First-principles data

## Ti4GaAsN2 in P-6m2
r²SCAN results
L*: 79
a* coordinate in CIELAB color space: -2
b* coordinate in CIELAB colour space: 2
C* value in CIELAB color space: 3

## Na3CePu2S6 in C2/m
r²SCAN results
magnetization: 0.44 T